Calculated properties

compound, space group, system, theory, remark, result, experiment
AgNiTe2, R-3m, -, r2SCAN+rVV10, -, volume 21.3 Å³ per atom, -
half-Heusler LiCdP, No. 216, -, QSGW, -, computed band gap 1.64 eV, band gap 1.3 eV (half-Heusler)
CrVCoSi (chromium vanadium cobalt silicide), No. 216, -, GGA-PBEsol, -, bulk modulus 253 GPa, -
Cu2SnSSe2, Cmc21, -, PET-MAD-S 1.6 (machine-learned potential), -, formation energy -0.36 eV per atom, -
alpha-magnesium sulphate, -, pressurized to 5 GPa, r2SCAN50, -, computed smallest direct gap 12.13 eV, -
Ba₂HgO₂Cl₂, No. 12, -, SevenNet-l3i5 (machine-learned potential), -, volume 26.1 Å³ per atom, -
CaMgTl₂Cl₆ (calcium magnesium thallium chloride), No. 148, -, N12, doubtful: it includes the strain energy of another functional's geometry, formation energy -1.62 eV per atom, -
B₄Al₃Sb₄As₃, No. 160, -, MACE-MPA-0 (machine-learned potential), -, formation energy 0.14 eV per atom, -
RbAsCl₃F, No. 1, (001) plane strained biaxially by -3%, GGA-PBEsol, doubtful, computed smallest direct gap 3.723 eV, -
Ta₂WN₃ (tantalum tungsten nitride), No. 38, -, LAK, doubtful: it includes the strain energy of another functional's geometry, formation energy -0.82 eV per atom, -
Cs2TlVSe4, I-42m, at 0.5 GPa, mBJ, -, computed band gap 1.84 eV, -
Li₂SiS₃, No. 9, -, HSE06 hybrid DFT, -, computed band gap 4.32 eV, -
intermetallic NiBi₂, No. 12, pressurized to 1.5 GPa, HSE06 hybrid DFT, -, lowest optical phonon at the zone centre (negative if imaginary) 56.19 cm⁻¹, -
MoVTe4, P-6m2, -, r2SCAN+rVV10, -, lattice constant a 3.572 Å; lattice constant c 14.07 Å; density 7.021 g/cm³; mean distance to the nearest neighbour 2.713 Å; shortest distance from Te to its first shell of neighbours 2.700 Å; longest distance from Te to its first shell of neighbours 2.727 Å, -
Ti3RhCo2, P4/mmm, -, GGA-PBEsol, -, volume 13.3 Å³ per atom, -
InGa₄Sb₂P₃, No. 8, -, r2SCAN meta-GGA, -, density 4.957 g/cm³; mean distance to the nearest neighbour 2.446 Å; lattice constant a 21.22 Å; lattice constant b 4.106 Å; lattice constant c 5.828 Å; β of the conventional cell 105.6 °, -